{"compound": "4H-SiC", "space_group": "P63mc", "system": "vacancy of Si next to interstitial O, on the hexagonal site of Si, net spin 1 μB at charge +1 and 0 μB at charge 0", "method": "r²SCAN", "remark": "the same atoms are lower as another defect; the spin is unsure; may be a broken-symmetry spin state; such values missed their lab check", "relaxation energy (charge +1, from the geometry of charge 0) [eV]": 0.24, "Huang Rhys factor (charge +1, from the geometry of charge 0)": 7.1, "effective phonon energy (charge +1, along the +1/0 configuration coordinate) [meV]": 24, "relaxation energy (charge 0, from the geometry of charge +1) [eV]": 0.89, "Huang Rhys factor (charge 0, from the geometry of charge +1)": 20, "effective phonon energy (charge 0, along the +1/0 configuration coordinate) [meV]": 43}
{"compound": "diamond-cubic Ge", "space_group": "Fd-3m", "system": "N on Ge's site next to interstitial O, net spin 1 μB at charge 0 and 0 μB at charge -1", "method": "r²SCAN", "remark": "from an extrapolated curve; such values missed their lab check", "relaxation energy (charge 0, from the geometry of charge -1) [eV]": 0.27, "Huang Rhys factor (charge 0, from the geometry of charge -1)": 19}
{"compound": "alpha-quartz germanium dioxide", "system": "substitutional Mg on the Ge site (MgGe), N↑ − N↓ equivalent to 4 μB at q = +2 and 3 μB at q = +1, higher-lying local minimum at q = +1", "method": "DD-r2SCAN", "remark": "it has rearranged away from the named sites; the same atoms are lower as another defect; the spin is unsure; such values missed their lab check", "relaxation energy (charge +2, from the geometry of charge +1) [eV]": 1.30, "Huang Rhys factor (charge +2, from the geometry of charge +1)": 40, "effective phonon energy (charge +2, along the +2/+1 configuration coordinate) [meV]": 27, "relaxation energy (charge +1, from the geometry of charge +2) [eV]": 1.42, "Huang Rhys factor (charge +1, from the geometry of charge +2)": 37, "effective phonon energy (charge +1, along the +2/+1 configuration coordinate) [meV]": 33}
{"compound": "2H-aluminum nitride", "system": "vacancy-Ge pair (VN–GeAl), spin magnetic moments of 0 and 1 μB in charge states +2 and +1, respectively", "method": "HISS", "remark": "such values missed their lab check", "relaxation energy (charge +2, from the geometry of charge +1) [eV]": 1.02, "Huang Rhys factor (charge +2, from the geometry of charge +1)": 31, "effective phonon energy (charge +2, along the +2/+1 configuration coordinate) [meV]": 28, "relaxation energy (charge +1, from the geometry of charge +2) [eV]": 1.12, "Huang Rhys factor (charge +1, from the geometry of charge +2)": 28, "effective phonon energy (charge +1, along the +2/+1 configuration coordinate) [meV]": 34}